DFT results

formula	symmetry	functional	remark	result
K3AgCl4	No. 65	optB88-vdW	-	K_0 29 GPa
SrAg2O2	No. 141	BEEF-vdW	without LO-TO splitting	highest Γ-point phonon frequency 496 cm-1